Calculated properties

| formula | space group | functional | result |
|---|---|---|---|
| baddeleyite-type TaON | - | r2SCAN+rVV10 | D_calc 11.02 g/cm^3; energy relative to the most stable decomposition products -81 meV atom⁻¹; cohesion energy 7.57 eV/atom |
| Mn4Rh3Te4 | I-42m | r2SCAN+rVV10 | E_form -0.43 eV/atom |